[r²SCAN] 2H-AgInO2 (P63/mmc): avg. on-site spring constant k of Ag = 126 N/m, avg. on-site spring constant k of In = 267 N/m, avg. on-site spring constant k of O = 190 N/m
[r²SCAN] Ba3Ga(BO3)3 (R-3): avg. on-site spring constant k of Ba = 117 N/m, avg. on-site spring constant k of Ga = 239 N/m, avg. on-site spring constant k of B = 592 N/m, avg. on-site spring constant k of O = 291 N/m
[r²SCAN] Ca2Mg2GeSi (P4mm): avg. on-site spring constant k of Ca = 58 N/m, avg. on-site spring constant k of Mg = 86 N/m, avg. on-site spring constant k of Ge = 83 N/m, avg. on-site spring constant k of Si = 85 N/m
[r²SCAN] Ba6O5F (C2/m): avg. on-site spring constant k of Ba = 82 N/m, avg. on-site spring constant k of O = 52 N/m, avg. on-site spring constant k of F = 39 N/m
[r²SCAN+U] perovskite KCoF3 (Pm-3m): avg. on-site spring constant k of K = 38 N/m, avg. on-site spring constant k of Co = 222 N/m, avg. on-site spring constant k of F = 91 N/m
[r²SCAN] ordered Ba0.25Ca0.75F2 (Pm-3m): avg. on-site spring constant k of Ba = 177 N/m, avg. on-site spring constant k of Ca = 112 N/m, avg. on-site spring constant k of F = 78 N/m
[r²SCAN] Rb2AgGaF6 (Fm-3m): avg. on-site spring constant k of Rb = 32 N/m, avg. on-site spring constant k of Ag = 71 N/m, avg. on-site spring constant k of Ga = 369 N/m, avg. on-site spring constant k of F = 98 N/m
[r²SCAN] monoclinic Gd2W3O12: avg. on-site spring constant k of Gd = 194 N/m, avg. on-site spring constant k of W = 934 N/m, avg. on-site spring constant k of O = 269 N/m
[r²SCAN] Hf2Hg (I4/mmm): avg. on-site spring constant k of Hf = 146 N/m, avg. on-site spring constant k of Hg = 69 N/m
[r²SCAN] MgIn2P2 (P63/mmc): avg. on-site spring constant k of Mg = 43 N/m, avg. on-site spring constant k of In = 118 N/m, avg. on-site spring constant k of P = 107 N/m
[r²SCAN+rVV10] CuH10C10P2O2I (C2): avg. on-site spring constant k of Cu = 102 N/m, avg. on-site spring constant k of H = 234 N/m, avg. on-site spring constant k of C = 731 N/m, avg. on-site spring constant k of P = 396 N/m, avg. on-site spring constant k of O = 518 N/m, avg. on-site spring constant k of I = 59 N/m
[r²SCAN] Cu3TaSe3S (R3m): avg. on-site spring constant k of Cu = 75 N/m, avg. on-site spring constant k of Ta = 387 N/m, avg. on-site spring constant k of Se = 150 N/m, avg. on-site spring constant k of S = 167 N/m